{"formula": "4H-SiC", "case": "Mg–H defect pair (Mg(Si)–H(i)), 4H polytype, charge +1, spin 1, on the quasi-cubic site of Si, about Cs symmetry, nucleus: C with 3 Si at 1.85 to 1.86 Å and 1 Mg at 2.16 Å, 3.39 Å from the atom with the most spin", "xc": "HSE06", "isotropic ¹³C hyperfine coupling a [MHz]": 20.0, "axial ¹³C hyperfine coupling b (A∥ = a + 2b) [MHz]": 17.1, "net spin on the atom (in its Voronoi cell) [electrons]": 0.364, "net s spin on the atom (in its PAW sphere) [electrons]": 0.012, "net p spin on the atom (in its PAW sphere) [electrons]": 0.198}
{"formula": "diamond (C)", "case": "substitutional F, charge -1, spin 1, about C3v symmetry, nucleus: C with 3 C at 1.46 to 1.48 Å, with the most spin, mean of 3 alike", "xc": "DD-PBE0 on HSE06 geometries", "isotropic ¹³C hyperfine coupling a [MHz]": 73.6, "axial ¹³C hyperfine coupling b (A∥ = a + 2b) [MHz]": 29.2, "net spin on the atom (in its Voronoi cell) [electrons]": 0.487}